DFT results

[PBEsol+D3] Bi1 I2 P1 S2 [Pm, monoclinic]: formation energy = -0.4 eV/atom
[vdW-DF3-opt1] ordered Hf0.75Ti0.25N [Cmmm, orthorhombic]: formation energy = -2.0 eV/atom
[HSE06] Li2 O4 Si1 Sr1 [I-42m, tetragonal]: formation energy = -2.8 eV/atom
[PET-MAD-S 1.6 (machine-learned potential)] Hg1 S5 Se1 Zn5 [P3m1, trigonal]: formation energy = -0.8 eV/atom